{"compound": "a stack of amorphous ZrO2 between TiN(001) electrodes with 5.2 more O per nm²", "system": "interface 1", "method": "DFT-r2SCAN", "remark": "one small model of the interface; the same calculation in HSE06 failed its lab check", "SBH for electrons at the metal/oxide contact [eV]": 1.78}
{"compound": "a-HfO2 sandwiched between two Pt(111) electrodes", "system": "interface #1", "method": "LAK", "remark": "one small model of the interface; run without spin; the same calculation in HSE06 failed its lab check", "SBH for electrons at the metal/oxide contact [eV]": 2.77}
{"compound": "a stack of amorphous HfO2 between Ru(0001) electrodes", "system": "interface 2", "method": "DFT-PBEsol", "remark": "one small model of the interface; the same calculation in HSE06 failed its lab check", "SBH for electrons at the metal/oxide contact [eV]": 1.89}